{"compound": "Cr3IrN", "space_group": "Pm-3m", "system": "(111) surface, ending in Cr3Ir over N", "method": "r2SCAN", "vacuum work function [eV]": 4.65}
{"compound": "(012)-oriented Y4PdPt3 surface", "space_group": "Pm", "system": "terminated by PdPt over 2 Y", "method": "r2SCAN", "vacuum work function [eV]": 3.38}
{"compound": "(100)-oriented Rh2CuGa surface", "space_group": "Fm-3m", "system": "terminated by 2 Rh over CuGa", "method": "r2SCAN", "vacuum work function [eV]": 4.32}
{"compound": "YbAuIn", "space_group": "P-62m", "system": "(11-21) surface, ending in 2 Au over 2 Yb", "method": "r2SCAN", "vacuum work function [eV]": 3.45}
{"compound": "(100)-oriented Sc4PdAg3 surface", "space_group": "P4/mmm", "system": "terminated by PdAg3 over 4 Sc", "method": "r2SCAN", "vacuum work function [eV]": 4.12}
{"compound": "(001)-oriented Y3Ag4Sn4 surface", "space_group": "Immm", "system": "terminated by a half-occupied layer of Y over 2 Ag", "method": "r2SCAN", "vacuum work function [eV]": 3.63}
{"compound": "(100)-oriented half-Heusler YPtSb surface", "system": "terminated by a half-occupied layer of Pt over YSb", "method": "r2SCAN", "vacuum work function [eV]": 3.73}
{"compound": "Sc3C4", "space_group": "P4/mnc", "system": "(101) surface, ending in Sc (out of ScC) over C", "method": "r2SCAN", "vacuum work function [eV]": 2.58}
{"compound": "CaZn5", "space_group": "P6/mmm", "system": "(10-11) surface, ending in half a plane of Zn over Zn and CaZn2", "method": "r2SCAN", "vacuum work function [eV]": 4.13}
{"compound": "Ti2Se3", "space_group": "R-3", "system": "(0001) surface, ending in half a plane of Ti over 3 Se", "method": "r2SCAN", "vacuum work function [eV]": 3.82}
{"compound": "(112)-oriented SrCo2GeN surface", "space_group": "Cmcm", "system": "terminated by Co over Ge", "method": "r2SCAN", "vacuum work function [eV]": 3.39}
{"compound": "(001)-oriented Pr2BiO2 surface", "space_group": "I4/mmm", "system": "terminated by Bi over Pr", "method": "r2SCAN", "vacuum work function [eV]": 4.98}
{"compound": "(20-1)-oriented Mn2CrSe6 surface", "space_group": "C2/m", "system": "terminated by 3 Se over Mn2Cr", "method": "r2SCAN+rVV10", "vacuum work function [eV]": 5.82}
{"compound": "(001)-oriented Ba2Mg3In5 surface", "space_group": "P-4m2", "system": "terminated by a half-occupied layer of Ba over In", "method": "r2SCAN", "vacuum work function [eV]": 2.36}
{"compound": "(110)-oriented BaMg4Sn2 surface", "space_group": "P42/mnm", "system": "terminated by 2 Mg over Mg2Sn", "method": "r2SCAN", "vacuum work function [eV]": 3.47}
{"compound": "(010)-oriented SrLaGa3 surface", "space_group": "Cmcm", "system": "terminated by Sr over Ga", "method": "r2SCAN", "vacuum work function [eV]": 2.28}